DFT results

GaAlO3 (R-3), (0001) surface, 13.3 Å film by GGA-PBEsol -> surface energy 1.12 J/m2
marcasite-type RuAs2 (Pnnm), (100) surface, 13.6 Å film by GGA-PBEsol -> surface energy 2.29 J/m2
(001) CaBi$_2$ surface (Cmcm), 6.8 Å film by GGA-PBEsol -> surface energy 0.72 J/m2
(11-20) GaAlInP$_3$ surface (P3m1), 9.9 Å film by SevenNet-l3i5 (machine-learned potential) -> surface energy 0.65 J/m2
(10-11) CaAl2Si2-type BaCd$_2$As$_2$ surface, 13.9 Å film by GGA-PBEsol -> surface energy 0.71 J/m2
LaSi2NbO8 (I-4m2), (100) surface, 6.9 Å film by r²SCAN (remark: doubtful: it includes the strain energy of another functional's geometry) -> surface energy 0.56 J/m2
(11-20) CuPt-ordered InGaAs$_2$ surface, 6.2 Å film by r²SCAN (remark: doubtful: it includes the strain energy of another functional's geometry) -> surface energy 0.63 J/m2
(010) MgCd$_3$S$_4$ surface (P2$_1$/m), 7.6 Å film by r²SCAN (remark: doubtful: it includes the strain energy of another functional's geometry) -> surface energy 0.75 J/m2